Simulation summary

* Mo2IrCo5 (Amm2): DFT-LDA DOS near EF (about ±0.2 eV) 1.018 states/eV per atom, spin polarization near the Fermi level 3.91 %, highest spin moment of any atom 0.337 μB
* TiNi5 (C2/m): r²SCAN DOS near EF (about ±0.2 eV) 1.001 states/eV per atom
* CsTaBr3 (P63/mmc), in the CsTaCl3 lattice: r²SCAN (remark: doubtful: the k-mesh, or the interpolation on it, may be too coarse) DOS near EF (about ±0.2 eV) 0.284 states/eV per atom
* Nb, +3.6% shear, axes [110] and [001]: SCAN DOS near EF (about ±0.2 eV) 1.486 states/eV per atom, Fermi velocity averaged over the Fermi surface 5.723 10⁵ m/s
* CoNiP (P4/nmm), (100)-plane biaxial strain: +3%, cell clamped out of plane: WC (remark: doubtful: the average over energy may be far from the value at the Fermi level itself, and can even change the other way) DOS near EF (about ±0.2 eV) 0.268 states/eV per atom
* Ag2CuAl5 (Cmmm), (010)-plane biaxial strain: -2.25%: DFT-LDA DOS near EF (about ±0.2 eV) 0.334 states/eV per atom
* Hf6NiPt (Pm-3), in the Nb6NiPt lattice: GGA-PBEsol DOS near EF (about ±0.2 eV) 0.972 states/eV per atom
* Ta6PtAl2 (P-62m): LDA+SOC DOS near EF (about ±0.2 eV) 0.500 states/eV per atom